| Crystal | Space group | Case | Functional | Remark | Result |
|---|---|---|---|---|---|
| Ta6ON5 | #139 | - | GGA-PBEsol | without LO-TO splitting | maximum zone-center phonon frequency (no LO-TO splitting) 701 cm⁻¹ |
| Zn4CoMn5 | #123 | - | r²SCAN | - | theoretical density 7.146 g/cm3; mean NN distance 2.603 Å; lattice constant a 2.991 Å; lattice parameter c 15.46 Å; d_avg (Mn site to first-shell neighbours) 2.703 Å |
| Hf4N | #64 | at 5 GPa | GGA-PBEsol | - | volume per atom 17.3 Å^3/atom |
| CrNb3Zr2N6 | #156 | non-spin-polarized | GGA-PBEsol | - | lattice constant a 3.130 Å; lattice parameter c 14.97 Å; theoretical density 7.811 g/cm3; mean NN distance 2.153 Å |
| Ta3NbFe4Co4Ga4 | P-43m | +3% biaxial strain in the (111) plane | r²SCAN | - | near-Fermi-level density of states (DOS, window half-width ≈ 0.4 eV) 0.579 states/eV per atom; spin polarization near the Fermi level 42.56 %; largest local magnetic moment (spin contribution) 0.834 μB |
| NiTa5 | #65 | - | SCAN | - | near-Fermi-level density of states (DOS, window half-width ≈ 0.2 eV) 0.909 states/eV per atom |
| In3Pd4Co | #10 | biaxially strained by +1.6% in the (001) plane | r²SCAN | - | near-Fermi-level density of states (DOS, window half-width ≈ 0.4 eV) 0.380 states/eV per atom; largest local magnetic moment (spin contribution) 1.951 μB; strain energy 4.009 meV/atom; average in-plane stress (tensile positive) 2.300 GPa |
| C6Cl4F8N2O6 | #2 | - | rVV10 | - | conduction-band effective mass 3.23 m_e |